First-principles data

Zr substituting for Hf in Hf2MoPt (Fm-3m) (25% Zr) was studied in DFT-LDA, where its DOS near E_F (about ±0.4 eV) equals 0.469 states/eV per atom.
orthorhombic Mg2CaZnO4 (Pmm2, #25) was studied in rigid-ion Morse (force field), where its V/N equals 11 A^3/atom.
tetragonal Zr2ZnAl (100) (I4/mmm, #139) (10.7 Å slab) was studied in r2SCAN+SOC, where its vacuum work function equals 3.8 eV.
Within r2SCAN meta-GGA, monoclinic MnFe2Ni3 (100) (C2/m, #12) (14.9 Å slab) is found to have a surface energy γ of 2.3 J/m^2.
Sb substituting for Hg (site 1 of 3) in Hg5ZnTe6 (Pmm2) (1 in 10) was studied in r2SCAN meta-GGA, where its calculated gap between the highest occupied and lowest unoccupied levels equals 0.000 eV.
Within DFT (PBEsol), orthorhombic GaTaO4 (010) (Pbcn, #60) (17.4 Å slab) is found to have a surface energy γ of 1.2 J/m^2.
Within DFT (PBEsol), neutral antisite Mg on the Rh sublattice (next to 2 In and 6 Mg) in orthorhombic Mg2Rh3In (Cmmm, #65) (54-atom host supercell, chemical potentials taken from the elemental phases) (remark: doubtful) is found to have a formation energy E_f of 0.1 eV.
hexagonal ScPdP (10-10) (P-62m, #189) (5.7 Å slab) was studied in PBEsol+DMFT, where its calculated VBM–CBM gap equals 0.0 eV.